Computed values

formula  space group  case  functional  remark  result
RbInPo  Cmcm, no. 63  (001)-oriented surface, 11.0 Å film  HSE06 hybrid DFT  -  ionization potential 3.56 eV
SrIrZn2  P63/mmc  (10-10) surface, 7.4 Å film  r2SCAN meta-GGA  doubtful  workfunction 3.44 eV
L12 CrPt₃  Pm3̄m, no. 221  lithium on the chromium site (Li_Cr), 1 in 8  r2SCAN meta-GGA  -  D(E) averaged from about 0.4 eV below to about 0.4 eV above EF 1.084 states/eV per atom; spin polarization ratio near the Fermi energy 44.11 %; net μ_spin per cell 20.6 Bohr magnetons; maximum local spin moment 3.162 Bohr magnetons
Au₅Cu₃  Cmmm, no. 65  nickel on the gold site (Ni_Au) (site 1 of 3), 1 in 20  vdW-DF3-opt2  -  D(E) averaged from about 0.4 eV below to about 0.4 eV above EF 0.330 states/eV per atom
CdZn₂Te₃  Cc, no. 9  copper on the cadmium site (Cu_Cd), 1 in 6  r²SCAN+D3(BJ)-ATM  doubtful: it includes the strain energy of another functional's geometry  energy of substitution 1.43 eV
ScGa₂AlN₄  Cmmm, no. 65  titanium on the gallium site (Ti_Ga), 1 in 8  DFT (PBEsol)  -  energy of substitution -2.63 eV
In₈PAs₇  Pmm2, no. 25  silicon on the arsenic site (Si_As) (site 5 of 5), 1 in 14  r2SCAN meta-GGA  -  energy of substitution 1.79 eV
Na₂CdBr₄  Cmmm, no. 65  lead on the sodium site (Pb_Na), 1 in 8  DFT-LDA  -  energy of substitution 3.48 eV
MgZnSe2  Pmn21  (100) surface, 8.2 Å film  SevenNet-0 (machine-learned potential)  -  E_surf 0.41 J/m^2
Ge₅SSe₃Te  R3m, no. 160  tin on the germanium site (Sn_Ge) (next to 3 S), 1 in 20  r2SCAN meta-GGA  -  energy of substitution -0.53 eV
HgZn2S2Te  Imm2  (100) surface, 8.0 Å film  r²SCAN+SOC  -  ionization potential 5.69 eV
MgCuP  F4̄3m, no. 216  neutral antisite copper on the magnesium sublattice (Cu_Mg), 24-atom cell  SCAN  doubtful  net μ_spin per cell 0.407 Bohr magnetons; maximum local spin moment 0.030 Bohr magnetons